Simulation summary

formula, space group, system, theory, remark, result
adlayer of IrCp on Ir(100), -, simulation cell of 1.19 nm² in the surface plane, rev-vdW-DF2, -, work function for an areal density of 3.4 adsorbates per nm² 3.84 eV; mean Bader charge per adsorbate at 3.4 per nm² 0.06 e; work function for an areal density of 4.2 adsorbates per nm² 3.93 eV; mean Bader charge per adsorbate at 4.2 per nm² 0.03 e
an adlayer of atomic O on Al-terminated NiAl(100), -, 1.0 nm² cell, rev-vdW-DF2, -, work function for an areal density of 1.0 adsorbates per nm² 4.42 eV; mean Bader charge per adsorbate at 1.0 per nm² -1.65 e
"initially bare Rh(111), after adsorbing 12.1 F per nm²", -, 0.75 nm² cell, rev-vdW-DF2//r2SCAN+rVV10, "a rebuilt layer, which a real surface needn't reach; r2SCAN+rVV10 missed its lab check on level shifts; r2SCAN+rVV10's magnetism here may be an artefact", work function 6.72 eV; shift in work function (ΔΦ) caused by the surface modification 1.28 eV
Co, Fm-3m, "isolated [110] nanowire with a diameter of 1.27 nm, made, 30 atoms per period", RPBE on rescaled PBEsol geometries, this method missed its lab check on elements' work functions, work function 4.36 eV
adlayer of vtms on Al/Cu-terminated θ-CuAl2(101), -, "1.41 nm² cell, vtms: vinyltrimethylsilane, SiC5H12", rev-vdW-DF2, "a forced packing, past saturation", work function for an areal density of 3.6 adsorbates per nm² 3.99 eV; mean Bader charge per adsorbate at 3.6 per nm² -1.09 e
Os, P63/mmc, "free-standing (0001) slab, 1.08 nm thick,, thickness: 5 atomic layers, adsorbate: F (ordered, top side only), coverage: 7.7 atoms/nm²", RPBE on rescaled r2SCAN geometries, this method missed its lab check on elements' work functions, WF (avg. of top and bottom faces) 5.93 eV
PtAl, P213, "free-standing (100) slab, 1.22 nm thick,, 10 atomic layers thick, Al/Pt termination on both sides, each cut 0.92 Å above the adjacent Al/Pt layer, ordered O adsorption on the top side at a coverage of 4.2 atoms/nm²", PBEsol on rescaled r2SCAN geometries, this method missed its lab check on elements' work functions, WF (avg. of top and bottom faces) 4.91 eV
TiSi, Pnma, "free-standing (010) slab, 1.45 nm thick,, thickness of 8 atomic planes", r²SCAN, this method missed its lab check on elements' work functions, work function 3.95 eV
Ru, P63/mmc, "free-standing (0001) slab, 2.99 nm thick,, thickness: 14 atomic layers, adsorbate: H (ordered, top side only), coverage: 7.9 atoms/nm²", RPBE on rescaled r2SCAN geometries, this method missed its lab check on elements' work functions, WF (avg. of top and bottom faces) 4.86 eV
Si–Co–Si-terminated CoSi2(111) dosed from the pristine state to 0.9 adsorbed O per nm², -, lateral cell area of 1.10 nm², rev-vdW-DF2//r2SCAN+rVV10, -, work function 5.46 eV; shift in work function (ΔΦ) caused by the surface modification 0.16 eV
"initially bare Al(100), after adsorbing 6.3 S per nm²", -, 1.27 nm² cell, r2SCAN+rVV10, "a rebuilt layer, which a real surface needn't reach; this method missed its lab check on level shifts", work function 4.86 eV; shift in work function (ΔΦ) caused by the surface modification 0.44 eV
TaP, I41md, "free-standing 1.7 nm diameter [100] nanowire, 48 atoms per repeat, as Ta24P24", r²SCAN, "this method missed its lab check on elements' work functions; magnetic here, unlike the bulk, perhaps spuriously", work function 4.21 eV